Calculated properties

r2SCAN meta-GGA run on tetragonal Mn₂FeAl₃ (space group P4/mmm) finished: log moment slope with log volume = 1.10, hydrostatic bulk modulus = 118 GPa
r2SCAN meta-GGA run on tetragonal MnCuAu₅ (space group P4/mmm) finished: log moment slope with log volume = 0.20, hydrostatic bulk modulus = 135 GPa
r²SCAN+rVV10 run on rhombohedral La₄ON₂ (space group R3̄m) finished: log moment slope with log volume = 6.60, hydrostatic bulk modulus = 59.7 GPa
r2SCAN meta-GGA run on γ′-Fe₃PdN finished: log moment slope with log volume = 0.52, hydrostatic bulk modulus = 201 GPa
r2SCAN meta-GGA run on tetragonal Co₅Ni₃ (space group I4̄m2) finished: log moment slope with log volume = 0.43, hydrostatic bulk modulus = 223 GPa
r2SCAN meta-GGA run on rhombohedral Y₂CoNi₃ (space group R3̄m) finished: log moment slope with log volume = 2.19, hydrostatic bulk modulus = 118 GPa
r2SCAN meta-GGA run on tetragonal Ti₂VPt (space group P4₂/mmc) finished: log moment slope with log volume = 17.1, hydrostatic bulk modulus = 162 GPa
r2SCAN meta-GGA run on monoclinic Ag₂OF₂ (space group C2/m) finished: log moment slope with log volume = 0.18, hydrostatic bulk modulus = 21.4 GPa